Simulation summary

## L12 scandium trialuminide (Pm3̄m), (111) facet, 9.4 Å thick film
PBEsol results
remark: doubtful
electronic DOS in a window of about ±0.2 eV centered on the Fermi energy: 0.492 states/eV per atom

## AgCuAl (P3m1), (112̄0) facet, 5.6 Å thick film
revPBE+D3(BJ) results
electronic DOS in a window of about ±0.2 eV centered on the Fermi energy: 0.382 states/eV per atom

## TiCo (Pm3̄m), (110) facet, 16.6 Å thick film
LDA results
magnetization M: 0.00 μB per atom

## HfSnSiGeO₈ (Cmm2)
PBE results
longitudinal sound velocity vl (polycrystalline): 7.338 km s⁻¹
transverse elastic wave velocity in the polycrystal: 4.099 km s⁻¹
Debye characteristic temperature from elastic data: 615.3 K